Simulation summary

* CH4 adsorbed on Ir(211): rev-vdW-DF2 (remark: this method missed its lab check) ΔE$_{ads}$ (negative for stable adsorption) -0.22 eV